Computed values

* VNiAl₂ intermetallic (space group No. 123): DFT (r2SCAN) plasma frequency 3.09 eV, rms Fermi velocity 3.23 ×10⁵ m/s, resistivity times mean free path 18.1 ×10⁻¹⁶ Ω m², lowest plasma frequency 3.05 eV, highest plasma frequency 3.18 eV, resistivity times mean free path along best axis 18.0 ×10⁻¹⁶ Ω m²
* AgGa5Sn (space group P4/mmm), 119Sn Mössbauer spectrum: DFT (r2SCAN) isomer shift against CaSnO3 or SnO2 (Sn) 2.58 mm/s, quadrupole splitting (Sn) 0.07 mm/s, field gradient Vzz (Sn) -0.87 ×10²¹ V/m², field gradient's asymmetry (Sn) 0.00
* Mg₄HfZn₅ intermetallic (space group No. 123): DFT (r2SCAN) volume 17 Å³/atom
* Ba2RhCuZn6 (space group Fm-3m): DFT (r2SCAN) unscreened plasma energy of free electrons 2.44 eV, lowest plasmon 10.69 eV, sunlight absorbed by an opaque piece 51 %, daylight through a 10 nm film 26 %, mean interband ε2 from 800 to 2500 nm 22
* Hg₂ReO₅(OH) (space group No. 8): r²SCAN+rVV10 quadrupole coupling size (H) 0.163 MHz, highest NQR line (H) 0.128 MHz
* Y2Cu3AgGe4 (space group P-4m2): DFT (r2SCAN) unscreened plasma energy of free electrons 4.52 eV, least unscreened plasma energy over polarisations 4.08 eV, lowest plasmon 15.04 eV, plasmonic quality −ε1/ε2 at 633 nm 0.08, sunlight absorbed by an opaque piece 41 %, daylight through a 10 nm film 25 %
* Sc3AgGa3 (space group C2/m): DFT (r2SCAN) mean Bader basin volume (Sc) 12.7 Å³, mean Bader basin volume (Ag) 23.0 Å³, mean Bader basin volume (Ga) 25.0 Å³
* Mn3OCl5 (space group P-1): r²SCAN+U+rVV10 volume 21 Å³/atom
* RuRh₅Pd₂ intermetallic (space group No. 139), 99Ru nuclear gamma resonance (NGR) spectrum: DFT (r2SCAN) isomer shift against Ru metal (Ru) -0.04 mm/s, quadrupole coupling (Ru) -0.06 mm/s, field gradient Vzz (Ru) -0.72 ×10²¹ V/m², field gradient's asymmetry (Ru) 0.00
* CsLi₂Cd₂Cl₇ (cesium lithium cadmium chloride) (space group No. 139): r²SCAN+rVV10 electron mass (in the ab plane) 0.37 m_e, electron mass (along c) 2.0 m_e
* vanadium dioxyfluoride (space group No. 9): r²SCAN shifted to the HSE06 gap refractive index at long wavelengths 2.23, electronic permittivity 4.98, refractive index at 589 nm 2.38, birefringence at long wavelengths 0.111, birefringence at 589 nm 0.226, Abbe number 9.5
* Y₂B₄C (space group No. 71): DFT (r2SCAN) electrons per atom (filled shells, Y 4d) 1.9, band centre from the Fermi level (filled shells, Y 4d) -3.36 eV, electrons per atom (filled shells, B 2p) 2.4, band centre from the Fermi level (filled shells, B 2p) -3.95 eV, electrons per atom (filled shells, C 2p) 3.3, band centre from the Fermi level (filled shells, C 2p) -4.68 eV